According to vdW-DF3-opt1, monoclinic Sr₂YScAu₄Zn₄ (C2/m) has an electronic DOS in a window of about ±0.4 eV centered on the Fermi energy of 0.682 states/eV per atom.
According to PET-MAD-S 1.6 (machine-learned potential), tetragonal Ga₅As₂Bi₃ (I4̄m2) has a volume per atom of 28.2 A^3/atom.
At the SevenNet-l3i5 (machine-learned potential) level, monoclinic TaNbCN (Cm) shows an E_form of -0.80 eV/atom.
According to optPBE-vdW, orthorhombic KCO₂H (Cmcm) (ε_biax = -2% in the (100) plane) has a conduction-band effective mass of 2.73 m_0.